DFT results

optB88-vdW predicts that tetragonal Ag1 Hf1 Ta1 (space group P4/nmm) has a density of states within about 0.2 eV of the Fermi level of 0.837 states/eV per atom. LAK predicts that rhombohedral Ag2 Ba1 Zn1 (space group R-3m) has a density of states within about 0.2 eV of the Fermi level of 0.490 states/eV per atom and a mean Fermi velocity of 6.318 10⁵ m/s. r2SCAN+SOC gives ZrAu2In (space group Pmmm) a density of states within about 0.2 eV of the Fermi level of 0.543 states/eV per atom. DFT-r2SCAN predicts that monoclinic C1 N3 Nb4 (space group Pm) has a density of states within about 0.2 eV of the Fermi level of 0.411 states/eV per atom. DFT-PBEsol gives ZnSc2InN (space group P4/mmm) a density of states within about 0.2 eV of the Fermi level of 0.355 states/eV per atom, a shear modulus (Hill average) of 67.34 GPa, a Young's modulus (Hill average) of 166.8 GPa, an elastic constant C11 of 232.6 GPa, an elastic constant C12 of 48.48 GPa and an elastic constant C13 of 73.57 GPa. DFT (LDA) predicts that tetragonal Al4 Ti5 Y1 (space group P4/mmm) (cell parameters taken from YSc5Al4) has a density of states within about 0.2 eV of the Fermi level of 1.671 states/eV per atom, a spin polarisation near the Fermi level of 5.24 % and a largest spin moment on one atom of 0.614 μB. DFT-PBEsol gives tetragonal Cu1 Pt2 (space group I4/mmm) a density of states within about 0.2 eV of the Fermi level of 1.237 states/eV per atom, a mean Fermi velocity of 3.481 10⁵ m/s, a Drude plasma energy (mean over directions) of 6.643 eV, a Drude plasma energy (in the basal plane) of 7.170 eV, a Drude plasma energy (along c) of 5.439 eV and a resistivity times mean free path, ρλ (mean over directions) of 5.503 10⁻¹⁶ Ω m². DFT-HSE06 gives tetragonal Ca1 Ga1 Rh1 (space group P4/nmm) a density of states within about 0.2 eV of the Fermi level of 0.193 states/eV per atom, a shear modulus (Hill average) of 37.80 GPa, a Young's modulus (Hill average) of 92.51 GPa, an elastic constant C11 of 131.4 GPa, an elastic constant C12 of 47.97 GPa and an elastic constant C13 of 26.52 GPa.